DFT results

Compound, Symmetry, Case, Method, Result
tetragonal Ca₅Ge₃H, I4/mcm, applied [100]–[001] shear of +6.75%, PBE, average nearest-neighbor distance ⟨dNN⟩ 2.562 angstrom; shortest Ge–X distance (X in the first shell) 2.581 angstrom; maximum first-shell bond length around germanium 3.942 angstrom
Hf3S5Te, -, "sheet, +1.5% biaxial strain in its plane", PBE, average nearest-neighbor distance ⟨dNN⟩ 2.604 angstrom; vertical distance between the top and bottom atoms 3.276 angstrom; shortest S–X distance (X in the first shell) 2.564 angstrom; maximum first-shell bond length around sulfur 2.571 angstrom